Simulation summary

According to r2SCAN+rVV10, a neutral S atom on Si's site in clean silicon (111) surface with a 2×2 array of adatoms (1.54 nm² supercell) (remark: this method missed its lab check; includes a rearrangement of the surface) has a segregation energy from the sixth atomic layer to the top atomic layer (a site that bears an adatom) (negative if favourable) of -1.66 eV, a segregation energy from the sixth atomic layer to the top atomic layer (a threefold site) (negative if favourable) of -2.21 eV, a segregation energy from the sixth atomic layer to the second atomic layer (negative if favourable) of -0.93 eV and a segregation energy from the sixth atomic layer to the third atomic layer (negative if favourable) of -0.77 eV.